Calculated properties

We ran r²SCAN on Sc2Si (space group Pnma) and found that its field gradient Vzz (Si) is 1.64 ×10²¹ V/m² and its field gradient's asymmetry (Si) is 0.74.